* decomposition of adsorbed Ru(CO)₅ to adsorbed Ru(CO)₄ and adsorbed CO on Ru(0001) with 5.0 preadsorbed O atoms per nm², A = 1.59 nm²: harmonic transition-state theory on r2SCAN+rVV10//rev-vdW-DF2 (remark: the same calculation in rev-vdW-DF2 missed its lab check on clean surfaces' barriers; a ligand is bound by another atom than usual; an adsorbed state may be short-lived; may be too fast, as any rise to the separated fragments isn't counted) 200 °C forward rate constant, log10(k/s⁻¹) 12.3, 300 °C forward rate constant, log10(k/s⁻¹) 12.4, 400 °C forward rate constant, log10(k/s⁻¹) 12.4
* loss of one H atom from adsorbed CH₃OH to the Ir(211) surface, leaving CH₃O* and H*, at a CO precoverage of 9.1 per nm², A = 1.09 nm²: harmonic transition-state theory on optB88-vdW//rev-vdW-DF2 (remark: the same calculation in rev-vdW-DF2 missed its lab check on clean surfaces' barriers) 200 °C forward rate constant, log10(k/s⁻¹) 5.7, 300 °C forward rate constant, log10(k/s⁻¹) 6.9, 400 °C forward rate constant, log10(k/s⁻¹) 7.7, log10 of the site-normalized backward rate constant in s⁻¹ at unit coverages, 300 °C 10.4